Simulation summary

Compound & Space group & System & Functional & Remark & Result \\
\hline
Sc2Ni3Si & P63/mmc & neutral Sc vacancy, 36-atom cell & DFT-PBEsol & - & density of states within about 0.4 eV of the Fermi level 0.607 states/eV per atom \\
NiBi$_{2}$O$_{6}$ & P4$_{2}$/mnm & - & DFT-PBEsol & - & density of states within about 0.4 eV of the Fermi level 0.400 states/eV per atom; spin polarisation near the Fermi level 16.23 %; largest spin moment on one atom 0.349 μB \\
Zr4InN3 & P63/mmc & neutral In interstitial, 48-atom cell & BEEF-vdW & - & density of states within about 0.4 eV of the Fermi level 0.336 states/eV per atom \\
Hf$_{2}$NbCN$_{2}$ & I4mm & Zr atom occupying a Hf lattice site (ZrHf) (next to 4 C and 2 N), 1 out of 10 & SCAN & - & density of states within about 0.4 eV of the Fermi level 0.300 states/eV per atom \\
CsCl-type VRu & - & Y atom occupying a vanadium lattice site ($\mathrm{Y_{V}}$), 1 out of 16 & DFT-HSE06 & doubtful & density of states within about 0.4 eV of the Fermi level 0.889 states/eV per atom \\
HfTi$_{3}$C$_{3}$N & R3m & - & DFT-r2SCAN & - & density of states within about 0.4 eV of the Fermi level 0.180 states/eV per atom \\
BaLa3In2 & Pmc21 & - & DFT-r2SCAN & - & density of states within about 0.4 eV of the Fermi level 0.962 states/eV per atom \\
Mn$_{4}$RuCo$_{3}$ & Pmmm & - & DFT-PBEsol & - & density of states within about 0.4 eV of the Fermi level 0.904 states/eV per atom; spin polarisation near the Fermi level 70.47 %; largest spin moment on one atom 2.744 μB \\
Fe$_{6}$PdNi$_{5}$ & Cmmm & neutral O at an interstitial site ($\mathrm{O_{i}}$), 36-atom supercell & DFT-PBEsol & - & density of states within about 0.4 eV of the Fermi level 0.828 states/eV per atom; spin polarisation near the Fermi level -32.92 %; largest spin moment on one atom 2.665 μB \\
HfZrCN & P3m1 & Cl atom occupying a N lattice site (ClN) (site 1 of 3), 1 out of 9 & DFT-PBEsol & - & density of states within about 0.4 eV of the Fermi level 0.257 states/eV per atom \\
La$_{2}$PoTe & P4/mmm & - & TM & - & density of states within about 0.4 eV of the Fermi level 0.655 states/eV per atom; energy of mixing from LaPo and LaTe in the Fm-3m structure 7.576 meV/atom \\
Y2Pd5Ag & I4/mmm & - & optB86b-vdW & - & density of states within about 0.4 eV of the Fermi level 0.181 states/eV per atom \\